Simulation summary

Task: estimate the PBEsol with spin–orbit coupling + Landauer transport result for Cl-decorated Σ5 (310)[001] symmetric tilt GB in face-centred cubic Ir (substitutional at Ir site, 1.07 solute atoms/nm²) (remark: the same calculation in r2SCAN missed its lab check on pure metals' clean boundaries; may not be converged).
Answer: additional specific resistance due to the solute -0.018 fΩ m², RA 0.807 fΩ m², mean probability of electron backscattering at the interface 61.2 % and Landauer–Büttiker conductance per unit area 0.7578 ×10¹⁵ S/m²

Task: estimate the PBEsol + Landauer transport result for Cl solute at the Σ5 (310)[001] STGB in bcc W (substitutional at W site, 1.26 solute atoms/nm²) (remark: the same calculation in r2SCAN missed its lab check on pure metals' clean boundaries; may not be converged).
Answer: additional specific resistance due to the solute 0.21 fΩ m², RA 1.24 fΩ m², mean probability of electron backscattering at the interface 54.1 % and Landauer–Büttiker conductance per unit area 0.4367 ×10¹⁵ S/m²